DFT results

PdRh$_3$La$_2$P$_4$ (No. 115)
functional: DFT-r2SCAN
Pd 4d orbital occupancy per atom: 9.2
centroid of the occupied Pd 4d PDOS (E$_F$ = 0): -3.67 eV
P 3p orbital occupancy per atom: 3.5
centroid of the occupied P 3p PDOS (E$_F$ = 0): -4.26 eV

BiPd$_2$Sc (No. 225)
functional: DFT-r2SCAN
Bi 6p orbital occupancy per atom: 3.6
centroid of the occupied Bi 6p PDOS (E$_F$ = 0): -3.95 eV

Zr$_2$PN (No. 194)
functional: DFT-r2SCAN
Zr 4d orbital occupancy per atom: 2.8
centroid of the occupied Zr 4d PDOS (E$_F$ = 0): -3.44 eV
P 3p orbital occupancy per atom: 3.8
centroid of the occupied P 3p PDOS (E$_F$ = 0): -3.51 eV
N 2p orbital occupancy per atom: 4.1
centroid of the occupied N 2p PDOS (E$_F$ = 0): -5.17 eV

InBO$_3$ (No. 62)
functional: DFT-r2SCAN
In 5s orbital occupancy per atom: 0.5
centroid of the occupied In 5s PDOS (E$_{VBM}$ = 0): -5.68 eV
In 5p orbital occupancy per atom: 0.7
centroid of the occupied In 5p PDOS (E$_{VBM}$ = 0): -3.96 eV
B 2p orbital occupancy per atom: 1.0
centroid of the occupied B 2p PDOS (E$_{VBM}$ = 0): -4.53 eV

ordered Cs$_{1.5}$Na$_{0.5}$ThTe$_3$ (No. 12)
functional: r2SCAN+rVV10
Cs 5p orbital occupancy per atom: 6.0
centroid of the occupied Cs 5p PDOS (E$_{VBM}$ = 0): -8.53 eV
Th 6d orbital occupancy per atom: 2.4
Th 5f orbital occupancy per atom: 0.6
centroid of the occupied Th 5f PDOS (E$_{VBM}$ = 0): -0.96 eV
Te 5s orbital occupancy per atom: 1.7

Fr2Np2O7 (C2/m)
functional: r2SCAN+U
Np 6d orbital occupancy per atom: 1.7
centroid of the occupied Np 6d PDOS (E$_{VBM}$ = 0): -3.25 eV
Np 5f orbital occupancy per atom: 3.6
centroid of the occupied Np 5f PDOS (E$_{VBM}$ = 0): -1.54 eV
O 2p orbital occupancy per atom: 4.5
centroid of the occupied O 2p PDOS (E$_{VBM}$ = 0): -2.34 eV

AlMo$_{14}$Nb (No. 65)
functional: DFT-r2SCAN
Nb 4d orbital occupancy per atom: 4.2
centroid of the occupied Nb 4d PDOS (E$_F$ = 0): -2.55 eV
Mo 4d orbital occupancy per atom: 5.2
centroid of the occupied Mo 4d PDOS (E$_F$ = 0): -2.75 eV
Al 3p orbital occupancy per atom: 2.3
centroid of the occupied Al 3p PDOS (E$_F$ = 0): -3.13 eV

CuLaSe$_2$ (No. 14)
functional: DFT-r2SCAN
La 5d orbital occupancy per atom: 1.8
La 4f orbital occupancy per atom: 0.2
centroid of the occupied La 4f PDOS (E$_{VBM}$ = 0): -1.74 eV
Cu 3d orbital occupancy per atom: 9.8
centroid of the occupied Cu 3d PDOS (E$_{VBM}$ = 0): -2.04 eV
Se 4p orbital occupancy per atom: 4.7

Cr2TeO6 (P42/mnm)
functional: r2SCAN+U
Cr 3d orbital occupancy per atom: 4.0
centroid of the occupied Cr 3d PDOS (E$_{VBM}$ = 0): -2.31 eV
Te 5s orbital occupancy per atom: 0.7
centroid of the occupied Te 5s PDOS (E$_{VBM}$ = 0): -10.61 eV
Te 5p orbital occupancy per atom: 1.2
centroid of the occupied Te 5p PDOS (E$_{VBM}$ = 0): -6.59 eV

InRb$_6$P$_3$S$_{14}$ (No. 15)
functional: r2SCAN+rVV10
Rb 4p orbital occupancy per atom: 6.0
centroid of the occupied Rb 4p PDOS (E$_{VBM}$ = 0): -10.26 eV
In 5s orbital occupancy per atom: 1.0
centroid of the occupied In 5s PDOS (E$_{VBM}$ = 0): -5.97 eV
In 5p orbital occupancy per atom: 1.5
P 3p orbital occupancy per atom: 2.8

Ni$_4$ZrSc$_2$Ge$_4$ (No. 71)
functional: DFT-r2SCAN
Sc 3d orbital occupancy per atom: 1.9
centroid of the occupied Sc 3d PDOS (E$_F$ = 0): -2.29 eV
Zr 4d orbital occupancy per atom: 3.2
centroid of the occupied Zr 4d PDOS (E$_F$ = 0): -2.38 eV
Ni 3d orbital occupancy per atom: 8.9
centroid of the occupied Ni 3d PDOS (E$_F$ = 0): -2.09 eV

AlIn$_2$Hf$_6$ (No. 189)
functional: DFT-r2SCAN
Al 3p orbital occupancy per atom: 2.4
centroid of the occupied Al 3p PDOS (E$_F$ = 0): -2.39 eV

ordered MgGa$_{0.8}$Al$_{0.2}$ (No. 123)
functional: DFT-r2SCAN
Ga 4s orbital occupancy per atom: 1.5
centroid of the occupied Ga 4s PDOS (E$_F$ = 0): -6.07 eV
Ga 4p orbital occupancy per atom: 2.8
centroid of the occupied Ga 4p PDOS (E$_F$ = 0): -3.15 eV
Al 3p orbital occupancy per atom: 2.8
centroid of the occupied Al 3p PDOS (E$_F$ = 0): -3.09 eV

Pd$_3$IrSc$_2$Ge$_4$ (No. 115)
functional: DFT-r2SCAN
Ge 4s orbital occupancy per atom: 1.4
centroid of the occupied Ge 4s PDOS (E$_F$ = 0): -9.18 eV
Ge 4p orbital occupancy per atom: 2.9
centroid of the occupied Ge 4p PDOS (E$_F$ = 0): -3.84 eV

ZnRh$_4$La$_2$Sb$_3$ (No. 115)
functional: DFT-r2SCAN
La 5d orbital occupancy per atom: 2.2
centroid of the occupied La 5d PDOS (E$_F$ = 0): -2.48 eV
La 4f orbital occupancy per atom: 0.2
centroid of the occupied La 4f PDOS (E$_F$ = 0): -1.82 eV
Rh 4d orbital occupancy per atom: 8.5
centroid of the occupied Rh 4d PDOS (E$_F$ = 0): -2.56 eV

YScNi2Al4 (Amm2)
functional: DFT-r2SCAN
Al 3p orbital occupancy per atom: 2.4
centroid of the occupied Al 3p PDOS (E$_F$ = 0): -2.93 eV

C14H15Cl2N3Zn (P-1)
functional: r2SCAN+rVV10
C 2p orbital occupancy per atom: 2.7
centroid of the occupied C 2p PDOS (E$_{VBM}$ = 0): -5.62 eV
Cl 3p orbital occupancy per atom: 5.7
centroid of the occupied Cl 3p PDOS (E$_{VBM}$ = 0): -2.35 eV

Y$_6$AtO$_{12}$ (No. 148)
functional: DFT-r2SCAN
Y 4d orbital occupancy per atom: 1.2
centroid of the occupied Y 4d PDOS (E$_F$ = 0): -2.96 eV
At 6p orbital occupancy per atom: 1.8
centroid of the occupied At 6p PDOS (E$_F$ = 0): -6.21 eV
O 2p orbital occupancy per atom: 4.9
centroid of the occupied O 2p PDOS (E$_F$ = 0): -2.55 eV

WAl6Ge (Pm-3)
functional: DFT-r2SCAN
Ge 4p orbital occupancy per atom: 2.8
centroid of the occupied Ge 4p PDOS (E$_F$ = 0): -3.90 eV

Rh$_5$NbTi$_6$ (No. 71)
functional: DFT-r2SCAN
Ti 3d orbital occupancy per atom: 2.8
centroid of the occupied Ti 3d PDOS (E$_F$ = 0): -2.54 eV
Nb 4d orbital occupancy per atom: 4.7
centroid of the occupied Nb 4d PDOS (E$_F$ = 0): -1.88 eV
Rh 4d orbital occupancy per atom: 8.3
centroid of the occupied Rh 4d PDOS (E$_F$ = 0): -3.59 eV

Al$_4$Co$_3$ (No. 166)
functional: DFT-r2SCAN
Co 3d orbital occupancy per atom: 8.0
centroid of the occupied Co 3d PDOS (E$_F$ = 0): -2.42 eV
Al 3p orbital occupancy per atom: 2.3
centroid of the occupied Al 3p PDOS (E$_F$ = 0): -4.56 eV

PtLaBa$_2$ (No. 129)
functional: DFT-r2SCAN
Pt 5d orbital occupancy per atom: 9.0
centroid of the occupied Pt 5d PDOS (E$_F$ = 0): -3.60 eV

In$_2$Sr$_2$Ba$_2$N (No. 141)
functional: DFT-r2SCAN
N 2p orbital occupancy per atom: 4.8
centroid of the occupied N 2p PDOS (E$_F$ = 0): -1.76 eV

Mg3FeO4 (P21/m)
functional: r2SCAN+U
Fe 3d orbital occupancy per atom: 6.2
centroid of the occupied Fe 3d PDOS (E$_{VBM}$ = 0): -3.82 eV
O 2p orbital occupancy per atom: 5.5
centroid of the occupied O 2p PDOS (E$_{VBM}$ = 0): -4.17 eV

Zn$_4$Cu$_4$Ca$_3$ (No. 71)
functional: DFT-r2SCAN
Cu 3d orbital occupancy per atom: 9.9
centroid of the occupied Cu 3d PDOS (E$_F$ = 0): -3.09 eV
Zn 3d orbital occupancy per atom: 10
centroid of the occupied Zn 3d PDOS (E$_F$ = 0): -7.42 eV

Ni$_2$MnCr (No. 139)
functional: DFT-r2SCAN
Cr 3d orbital occupancy per atom: 5.1
centroid of the occupied Cr 3d PDOS (E$_F$ = 0): -2.29 eV
Mn 3d orbital occupancy per atom: 5.6
centroid of the occupied Mn 3d PDOS (E$_F$ = 0): -3.02 eV
Ni 3d orbital occupancy per atom: 8.8
centroid of the occupied Ni 3d PDOS (E$_F$ = 0): -2.04 eV

PaHg$_2$F$_7$ (No. 9)
functional: r2SCAN+rVV10
Hg 5d orbital occupancy per atom: 9.9
centroid of the occupied Hg 5d PDOS (E$_{VBM}$ = 0): -4.65 eV
Pa 6d orbital occupancy per atom: 1.3
centroid of the occupied Pa 6d PDOS (E$_{VBM}$ = 0): -4.75 eV
Pa 5f orbital occupancy per atom: 1.3
centroid of the occupied Pa 5f PDOS (E$_{VBM}$ = 0): -3.62 eV

InNi$_2$Sc$_6$ (No. 71)
functional: DFT-r2SCAN
In 5p orbital occupancy per atom: 3.0
centroid of the occupied In 5p PDOS (E$_F$ = 0): -1.97 eV

Sn$_3$Zr$_4$Sc$_2$N$_3$ (No. 15)
functional: DFT-r2SCAN
Sc 3d orbital occupancy per atom: 1.8
centroid of the occupied Sc 3d PDOS (E$_F$ = 0): -2.78 eV
Zr 4d orbital occupancy per atom: 2.8
centroid of the occupied Zr 4d PDOS (E$_F$ = 0): -2.97 eV
Sn 5s orbital occupancy per atom: 1.4
centroid of the occupied Sn 5s PDOS (E$_F$ = 0): -7.78 eV

Pt$_2$Rh$_7$Y$_3$ (No. 166)
functional: DFT-r2SCAN
Y 4d orbital occupancy per atom: 1.9
centroid of the occupied Y 4d PDOS (E$_F$ = 0): -2.50 eV
Rh 4d orbital occupancy per atom: 8.3
centroid of the occupied Rh 4d PDOS (E$_F$ = 0): -2.54 eV
Pt 5d orbital occupancy per atom: 8.9
centroid of the occupied Pt 5d PDOS (E$_F$ = 0): -3.40 eV

Li4MnV3(PO4)4 (Pm)
functional: r2SCAN+U
Mn 3d orbital occupancy per atom: 5.2
centroid of the occupied Mn 3d PDOS (E$_{VBM}$ = 0): -3.72 eV
V 3d orbital occupancy per atom: 3.5
centroid of the occupied V 3d PDOS (E$_{VBM}$ = 0): -0.81 eV
P 3p orbital occupancy per atom: 1.1
centroid of the occupied P 3p PDOS (E$_{VBM}$ = 0): -8.13 eV

Ba8Rh3RuO16 (I4/mmm)
functional: DFT-r2SCAN
Ba 5p orbital occupancy per atom: 5.9
centroid of the occupied Ba 5p PDOS (E$_F$ = 0): -11.56 eV
Rh 4d orbital occupancy per atom: 7.1
centroid of the occupied Rh 4d PDOS (E$_F$ = 0): -3.26 eV
Ru 4d orbital occupancy per atom: 5.7
centroid of the occupied Ru 4d PDOS (E$_F$ = 0): -4.55 eV